First-principles data

amorphous Si3N4 with 4.3 NH2 and 4.3 NH per nm², reaction [C2H3O2]* + Ru(PhEt)(Et-chd) → [C2H3O2]Ru(PhEt)* + Et-chd (Ru(PhEt)(Et-chd) = (1-ethyl-1,4-cyclohexadiene)(ethylbenzene)ruthenium) at a full inhibitor layer of acetic acid (bound by AcOH + NH2* → C2H3O2* + NH3; 4.3 per nm²), 1.16 nm² cell, gas at 10 Pa by transition-state theory on r2SCAN+rVV10 (remark: not checked against measurements; from a constrained structure, not a true saddle; its edge-sharing tetrahedra may be unusually reactive; one patch of a glass that a learned potential made; the products lie above the transition state; the slab has a lower form; with estimated vibrations) → log10 of the reactive sticking probability at 250 °C -20.5
a-InGaZnO4 cooled at a rate of 270 × 10¹² K/s, O atom (bonded to 2 In and 1 Zn; 3.16 Å from the defect) at an O vacancy (charge 0; the missing O was bonded to 2 In and 1 Ga; nearest metals In at 1.7 Å, In at 2.1 Å, Ga at 2.4 Å, Ga at 3.1 Å and Ga at 3.4 Å) by r2SCAN (remark: not checked against measurements; a learned potential made the glass; the structure isn't a minimum in HSE06; with the core hole its sign may differ) → initial-state O 1s binding energy relative to the average for oxygen in the defect-free film -0.76 eV, initial-state chemical shift of the O 1s XPS binding energy from the same atom's defect-free value -0.25 eV
Be atom dissolved interstitially in amorphous Al2O3, averaged over the lowest-energy site in each cell by HSE06 on r2SCAN geometries (remark: not checked against measurements; a learned potential made the glass; a charge between them is left out, as it didn't stay on the guest) → transition level (2+/0) above Ev 4.43 eV
amorphous HfAl2O5 network, reaction Al-O + HF → Al-F + H-O of one molecule with one Al-O bond, lowest-lying among such bonds considered by r2SCAN+rVV10 (remark: this method missed its lab check on reaction energies; a learned potential made the glass; the search is unsure in glasses with a metal; includes a lasting rearrangement of the glass) → energy change on reaction, starting from the free gas and the gas-free glass (negative when favoured) -1.70 eV
first transition state in the aqueous cleavage of the Ge-H bond of Ge(SiH3)(OH)2-H (a cluster model of SiGe) by HF2⁻, 3 further explicit waters, etchant at 1 mol/L, associative path; at this point: Ge-F forms and H transfer by ωB97M-V/SMD//B3LYP-D4 → Wiberg bond index of the Ge–H bond to the leaving group 0.90, partial charge on the central Ge from IAO population analysis 1.01 e, IAO charge on the leaving H -0.12 e, Wiberg bond index (WBI) for the incipient Ge–F bond 0.06
interstitial N at the coincidence interface of Al3Sc(111) with Ti-terminated TiN(111), one solute atom per 0.87 nm², matched at 1:4 surface cells, rotated by 0°, TiN strained by -3.4% and -3.4% by RPBE (remark: the same calculation in r2SCAN missed its lab check; an idealized interface, with no sites tried inside the TiN; the conductor would break within itself first) → Rice-Wang change in work of separation per solute atom, solute on the Al3Sc fracture surface (negative if embrittling) 0.18 eV
solid Ru(tfac)2(CO)2, ordered model of a disordered molecular solid, P-1 symmetry, primitive-cell Z = 2 by rev-vdW-DF2 → average Ru–C bond length 1.867 Å, average Ru–O bond length 2.066 Å, shortest intermolecular fluorine–hydrogen contact distance 2.35 Å, shortest intermolecular oxygen–hydrogen contact distance 2.48 Å, shortest intermolecular oxygen–carbon contact distance 3.18 Å, shortest intermolecular ruthenium–carbon contact distance 4.33 Å
bare NiSi(010), in the setting Pnma, whose b is the shortest axis, O atom (in Cl3MoO; bonded to Mo, and to Si of the surface) of reacted MoOCl4 (split into Cl3MoO (on Ni and Si) and Cl (on Si)), coverage 0.89 per nm² by r2SCAN+rVV10 (remark: the thin slab distorts; the surface is metastable, as it has a lower form; other products may be lower) → O–Mo bond length 1.88 Å, r(O_ads–Si_surf) 1.67 Å, Δz above the uppermost heavy atom of the adsorbate-free surface 1.5 Å
SnO2 (P42/mnm) with Ti on 6.25% of the Sn sites (1.7×10²¹ cm⁻³), periodic array of neutral dopants, at the undoped r2SCAN lattice, no spin-orbit coupling by HSE06 on r2SCAN geometries (remark: not checked against measurements) → mean energy of the second-lowest Ti d level in the conduction band (above the valence band edge) 4.76 eV, bottom of the second-lowest Ti d level in the conduction band (above the valence band edge) 4.63 eV, top of the second-lowest Ti d level in the conduction band (above the valence band edge) 4.83 eV, filling of the second-lowest Ti d level in the conduction band 0.0 %, share on Ti of the second-lowest Ti d level in the conduction band 84 %
gas-phase reaction [IrCl(PF3)2]2 → 2 IrCl(PF3)2 by a collision-limit estimate on ωB97M(2)//PBE0-D3(BJ) (remark: not checked against measurements) → upper limit of log10 k∞ (k∞ in s⁻¹) at 200 °C -5.7, upper limit of log10 k∞ (k∞ in s⁻¹) at 300 °C -1.3, upper limit of log10 k∞ (k∞ in s⁻¹) at 400 °C 1.9
gas-phase ion-pair formation e⁻ + ZnMe2(NHMe2) → ZnMe(NHMe2)⁺ + CH3⁻ + e⁻ by PBE0-D3(BJ)//ωB97X-D3(BJ) (remark: not checked against measurements) → Eth (thermochemical, 0 K) 7.90 eV
Ag at the Σ5 (310)[001] symmetric tilt grain boundary in fcc Cu, one solute atom per 0.81 nm² by r2SCAN (remark: not checked against measurements) → surface binding energy of the solute relative to a substitutional site in bulk Cu, negative for binding, for the site inherited from the cleaved boundary -0.70 eV
gas-phase dissociative ionization e⁻ + RuCp(SiH3)(CO) → RuCp(CO)⁺ + SiH3 + 2 e⁻ by PBE0-D3(BJ)//ωB97X-D3(BJ) (remark: not checked against measurements) → Eth (thermochemical, 0 K) 9.90 eV
gas-phase reaction Sn(Me-amd)2 + H2O → Sn(OH)(Me-amd) + HMe-amd, Me-amd: N,N'-dimethylacetamidinato by ωB97M-V//PBE0-D3(BJ) (remark: not checked against measurements) → 298 K reaction enthalpy 9.1 kJ/mol, Gibbs free energy change of the reaction at 298 K and 1 bar 0.0 kJ/mol, Gibbs free energy change of the reaction at 500 K and 1 bar -10 kJ/mol, Gibbs free energy change of the reaction at 700 K and 1 bar -20 kJ/mol
gas-phase reaction Si(CH3)3(OCH3) + HOSiH2OSiH2OH → Si(CH3)3(OSiH2OSiH2OH) + CH3OH, second reactant: a molecular model of a pair of neighbouring silanols; surface modeled: silica by PBE0-D3(BJ)//ωB97X-D3(BJ) (remark: not checked against measurements; a proton relay through the neighboring OH wasn't searched, and can be far lower) → activation enthalpy at 298 K relative to the separated reactants on the singlet surface 86.2 kJ/mol
the gas-phase dissociative ionization e⁻ + AlF3(NHMe2) → AlF2(NHMe2) + F⁺ + 2 e⁻ by r2SCAN-D4//ωB97X-D3(BJ) (remark: not checked against measurements) → Eth (thermochemical, 0 K) 24.56 eV
free-standing HfO2 slab (parent phase: tetragonal P42/nmc, orientation: (110), cation layers: 6), indices w.r.t. 3.6×3.6×5.2 Å cell, O swapped for 2 F on both sides, 2× per side per 26 Å² by r2SCAN+rVV10 (remark: not checked against measurements; it may have no barrier to the lower form; only metastable; the k-mesh can miss a band edge) → ionisation potential averaged over the two faces 7.99 eV, E_vac − E_CBM averaged over both faces 2.91 eV, calculated E_gap (counting any surface states) 5.08 eV
single Rh adatom on Si(100)-(2×1):Cl (1 Cl per Si dimer atom) by PBEsol (remark: the same calculation in r2SCAN+rVV10 missed its lab check on barriers; a lower route may have been missed; the adatom is metastable, as it's lower once it enters or rearranges the surface; it may sink or react before it hops; it lies within the top layers, so is no ordinary adatom) → Ea for hopping along the fast-diffusion direction 1.125 eV, Ed (hopping, second easiest direction) 1.885 eV
HCN* → CH* + N* on Co/Si-terminated CoSi2(110) by RPBE//rev-vdW-DF2 (remark: not checked against measurements) → surface reaction energy ΔE, each adsorbate in its own cell -0.14 eV
P21/c monoclinic phase of ZrO2 with Zn dopants at 6.25% of cation sites and charge-neutralizing O vacancies at 3.12% of sites, relaxed lattice parameters and positions (zero stress), one Zr30Zn2O62 SQS, no configurational averaging by r2SCAN+rVV10 → mass density 5.725 g cm⁻³, effective phonon frequency of the polar modes 346 cm⁻¹
gaseous AsFBr, name: bromofluoroarsenic by ωB97M-V//ωB97X-D3(BJ) (remark: not checked against measurements) → vertical IE 8.81 eV, adiabatic ionization potential 8.65 eV, EA_v 1.35 eV
breaking of the Si–Cl bond in SiCl(OH)2-Cl by aqueous OH⁻, explicit solvation by 3 extra waters, 1 molar etchant, direct channel, not via an adduct by DLPNO-CCSD(T)/CBS//B3LYP-D4 plus ωB97M-V/SMD solvation (remark: this method missed its lab check) → free energy of activation ΔG_act (25 °C, max. rise from reactants or any prior minimum) 51.4 kJ/mol, common logarithm of the transition-state theory (TST) rate per bond per second in 1 molar etchant at 25 °C 3.8
adsorbed MoF2 on Si-terminated Mo5Si3(110) by rev-vdW-DF2 → adsorbate net charge from Bader charge analysis -0.36 e, Δφ on adsorption at 1.01 nm² per adsorbate 0.57 eV, highest adsorbate normal-mode frequency (harmonic approximation) 624 cm⁻¹
cyclo[C(CHCH2)CHCHCHCHCH](ads) on Ru(10-11) by rev-vdW-DF2 (remark: this method missed its lab check) → E_ads (negative if bound) -4.04 eV, E_f (vs. CH4(g), H2(g)) 4.86 eV
breaking of the Zr-O bond in a cluster model of ZrO2, Zr(OH)2F-OZr(OH)3, on reaction with F⁻ in the aqueous phase, 3 additional explicit water molecules, 1 M etchant, pathway in which the metal first binds the incoming group by ωB97M-V/SMD//B3LYP-D4 (remark: this method missed its lab check; the metal has fewer neighbors than in many solids, so may react far more easily than its film; the metal may hold too few waters; ωB97M-V's barriers on metals are below measured ones; forms with a further bridge, which can be much lower, were left out) → free energy of activation ΔG_act (25 °C, max. rise from reactants or any prior minimum) 56.5 kJ/mol, common logarithm of the transition-state theory (TST) rate per bond per second in 1 molar etchant at 25 °C 2.9
SiMe3(OMe) adsorbed on W(110), with half a layer of O in threefold hollows (2×1), coverage 0.88 per nm², reacted: split into SiC3H9 (on O) and CH3O (on W), 1 Si-O bond opened by rev-vdW-DF2 (remark: not checked against measurements; other products may be lower) → reactive adsorption energy from the gas (negative if exothermic) -1.31 eV
SiO2 on Si0.75Ge0.25(110) strained to Si, mean line of the regular Si atoms inside the amorphous SiO2 in a stack by HSE06 ΔSCF (remark: one small model of the interface; includes this model's interface dipole) → Si 2p CEBE relative to Ev of Si0.75Ge0.25, calibrated using a single measured line 103.31 eV
pyrrole adsorbed on fluorinated α-Al2O3(0001), with 15.3 bridging F per nm², coverage 0.73 × 10¹⁴ cm⁻², molecular state by r2SCAN+rVV10 → deformation energy of the surface 0.01 eV, E(adsorbate in adsorbed geometry) − E(relaxed free adsorbate) 0.00 eV, adsorbate-surface interaction energy relative to the deformed fragments -0.36 eV, E_ads,nl (nonlocal dispersion part of the adsorption energy) -0.24 eV
gaseous NbBr5, name: niobium pentabromide by ωB97X-D3(BJ) → ZPE 0.128 eV, lowest harmonic wavenumber ν̃_min 31 cm⁻¹, highest harmonic frequency 336 cm⁻¹
a-GaZnO (Ga:Zn = 5:1), Ga atom (bonded to 5 O; 3.45 Å from the defect) at interstitial H (charge -1; as a hydroxyl; nearest metals Ga at 2.6 Å, Zn at 2.7 Å, Ga at 3.1 Å, Ga at 3.2 Å and Ga at 3.3 Å) by r2SCAN (remark: such values missed their lab check; a learned potential made the glass; metals trap two of the electrons, and in HSE06 such forms are almost never as stable as charge +1; includes a lasting rearrangement of the glass) → ⁷¹Ga quadrupolar coupling constant C_Q -12.0 MHz, EFG asymmetry parameter η 0.28
a-InGaO (In:Ga = 2:1), Ga atom (bonded to 5 O at 1.86 to 2.04 Å), quenched structure 2, no defects by LAK on r2SCAN geometries (remark: such values missed their lab check; a learned potential made the glass) → ⁷¹Ga quadrupolar coupling constant C_Q 8.0 MHz
the gas-phase dissociative electron attachment e⁻ + SeCl(NH2) → SeCl⁻ + NH2 by ωB97M-V//ωB97X-D3(BJ) (remark: not checked against measurements) → Eth (thermochemical, 0 K) 0.19 eV